compound  space group  system  method  remark  result
Ni3P-type GeTa3  -  neutral Ta vacancy (V_{Ta}), 8g position, fractional coordinates 0.02, 0.14, 0.24, Ta-rich chemical potential  r2SCAN  -  energy of formation with atoms fixed at their unrelaxed positions 2.61 eV; change in net magnetic moment 0.0 μ_B
MoSSe  P-6m2, hexagonal  neutral Se vacancy (V_{Se}), Se-rich  r2SCAN+rVV10  -  energy of formation with atoms fixed at their unrelaxed positions 2.96 eV; change in net magnetic moment 0.0 μ_B
Ge2Hf  Cmcm, orthorhombic  neutral Ge vacancy (V_{Ge}), 4c position, (x, y, z) = (0, 0.44, 0.25), germanium-rich environment  r2SCAN  -  energy of formation with atoms fixed at their unrelaxed positions 1.27 eV
AgAl3As2Se2  P-4m2, tetragonal  neutral As vacancy (V_{As}), As-rich  r2SCAN  -  energy of formation with atoms fixed at their unrelaxed positions 5.10 eV; change in net magnetic moment 1 μ_B
MoN4Sr3  C2/c, monoclinic  neutral Sr vacancy (V_{Sr}), Wyckoff site 8f, x = 0.19, y = 0.47, z = 0.8, Sr-rich chemical potential  r2SCAN  -  energy of formation with atoms fixed at their unrelaxed positions 6.77 eV; change in net magnetic moment 2 μ_B
F7ScSr2  P21/c, monoclinic  neutral Sc vacancy (V_{Sc}), Sc-rich  r2SCAN  -  energy of formation with atoms fixed at their unrelaxed positions 20.51 eV; change in net magnetic moment 1 μ_B
L12 Pd3Sn  Pm-3m  neutral Sn vacancy, Sn-rich  r2SCAN  -  energy of formation with atoms fixed at their unrelaxed positions 3.65 eV; change in net magnetic moment 0.0 μ_B
Ni2SnZr  Fm-3m, cubic  neutral Sn vacancy (V_{Sn}), Sn-rich  r2SCAN  ends as Ni on Sn's site beside a vacancy of Ni  energy of formation with atoms fixed at their unrelaxed positions 3.63 eV; change in net magnetic moment 0.0 μ_B
tetragonal Ba2MgO7Si2  -  neutral O vacancy (V_{O}), 4e site (0.36, 0.86, 0.75), under O-rich conditions  r2SCAN  -  energy of formation with atoms fixed at their unrelaxed positions 6.19 eV; change in net magnetic moment 0.0 μ_B
IrNi7  Fm-3m, cubic  neutral Ni vacancy (V_{Ni}), under Ni-rich growth conditions, 4a site at x = 0, y = 0, z = 0  r2SCAN  -  energy of formation with atoms fixed at their unrelaxed positions 1.25 eV; change in net magnetic moment -0.9 μ_B
BaF12Sb2  P-1, triclinic  neutral Sb vacancy (V_{Sb}), Sb-rich  r2SCAN+rVV10  -  energy of formation with atoms fixed at their unrelaxed positions 19.28 eV; change in net magnetic moment 1 μ_B
Al2Ca3Ge2  Immm, orthorhombic  neutral Ge vacancy (V_{Ge}), Ge-rich  r2SCAN  -  energy of formation with atoms fixed at their unrelaxed positions 3.09 eV
antiperovskite CSnY3  -  neutral Y vacancy (V_{Y}), Y-rich  r2SCAN  -  energy of formation with atoms fixed at their unrelaxed positions 2.84 eV
BaN2  C2/c, monoclinic  neutral Ba vacancy (V_{Ba}), Ba-rich  r2SCAN  -  energy of formation with atoms fixed at their unrelaxed positions 3.51 eV; change in net magnetic moment 0.3 μ_B
N7Si4SrY  P63mc, hexagonal  neutral Sr vacancy (V_{Sr}), Sr-rich  r2SCAN  -  energy of formation with atoms fixed at their unrelaxed positions 7.78 eV; change in net magnetic moment 0.0 μ_B
SrSb2  P21/m  neutral Sr vacancy, Sr-rich  r2SCAN+rVV10  -  energy of formation with atoms fixed at their unrelaxed positions 3.43 eV; change in net magnetic moment 0.0 μ_B
Fe6ScSn6  P6/mmm, hexagonal  neutral Fe vacancy (V_{Fe}), Fe-rich  r2SCAN  -  energy of formation with atoms fixed at their unrelaxed positions 0.85 eV; change in net magnetic moment 3.2 μ_B
CrMg2N4Ta  P2/m, monoclinic  neutral Cr vacancy (V_{Cr}), Cr-rich  r2SCAN  -  energy of formation with atoms fixed at their unrelaxed positions 7.43 eV
Pd2TiIn  Fm-3m  neutral Pd vacancy, Pd-rich  r2SCAN  -  energy of formation with atoms fixed at their unrelaxed positions 1.58 eV; change in net magnetic moment 0.0 μ_B
CuO14S2Te2Y2  P-1, triclinic  neutral S vacancy (V_{S}), S-rich  r2SCAN  -  energy of formation with atoms fixed at their unrelaxed positions 14.14 eV; change in net magnetic moment 0.0 μ_B
La3Pt4  R-3, rhombohedral  neutral La vacancy (V_{La}), La-rich  r2SCAN  -  energy of formation with atoms fixed at their unrelaxed positions 4.35 eV; change in net magnetic moment 0.0 μ_B
BCa2Ir2  Immm, orthorhombic  neutral B vacancy (V_{B}), B-rich  r2SCAN  -  energy of formation with atoms fixed at their unrelaxed positions 2.78 eV; change in net magnetic moment 0.0 μ_B
Tc2MnBe16  R3m  neutral Mn vacancy, Mn-rich  r2SCAN  -  energy of formation with atoms fixed at their unrelaxed positions 1.74 eV; change in net magnetic moment 2.4 μ_B
Al2CTa3  P4132, cubic  neutral Al vacancy (V_{Al}), Al-rich  r2SCAN  -  energy of formation with atoms fixed at their unrelaxed positions 2.99 eV; change in net magnetic moment 0.0 μ_B
Ba7Ir6O19  C2/m, monoclinic  neutral Ir vacancy (V_{Ir}), 4i site at (0.32, 0, 0.23), Ir-rich conditions  r2SCAN  -  energy of formation with atoms fixed at their unrelaxed positions 3.20 eV
Ru4Si12Y3  Cmce, orthorhombic  neutral Ru vacancy (V_{Ru}), Wyckoff site 8f, x = 0, y = 0.13, z = 0.63, Ru-rich chemical potential  r2SCAN  -  energy of formation with atoms fixed at their unrelaxed positions 3.67 eV; change in net magnetic moment 0.0 μ_B
O6RhScSr3  R-3c, rhombohedral  neutral Rh vacancy (V_{Rh}), Rh-rich  r2SCAN  -  energy of formation with atoms fixed at their unrelaxed positions 7.01 eV
Ba3NdRu2O9  P63/mmc  neutral Nd vacancy, Nd-rich  r2SCAN  -  energy of formation with atoms fixed at their unrelaxed positions 10.48 eV; change in net magnetisation with 4f moments omitted 3 μ_B
BaF6Sn  R-3, rhombohedral  neutral F vacancy (V_{F}), F-rich  r2SCAN  -  energy of formation with atoms fixed at their unrelaxed positions 5.32 eV; change in net magnetic moment 1 μ_B
BaNi2Si2  Cmcm  neutral Si vacancy, Si-rich  r2SCAN  -  energy of formation with atoms fixed at their unrelaxed positions 2.98 eV; change in net magnetic moment 0.0 μ_B
Au5Ca  F-43m, cubic  neutral Au vacancy (V_{Au}), 4c position, (x, y, z) = (0.25, 0.25, 0.25), gold-rich environment  r2SCAN  -  energy of formation with atoms fixed at their unrelaxed positions 0.43 eV
AgSiY  P-62m, hexagonal  neutral Ag vacancy (V_{Ag}), Ag-rich  r2SCAN  -  energy of formation with atoms fixed at their unrelaxed positions 1.50 eV; change in net magnetic moment 0.0 μ_B